LDA (VWN) predicts that BaAlSiH [P3m1] (remark: doubtful) has a hole mass (harmonic mean over directions) of 0.697 m_e.
PBEsol gives ordered Sn0.25Ge0.75O2 [Cmmm] (under uniaxial strain of -1.2% in the [010] direction) a hole mass (harmonic mean over directions) of 1.319 m_e, an energy relative to the unstrained cell of 2.082 meV/atom and a uniaxial stress, positive in tension of -5.201 GPa.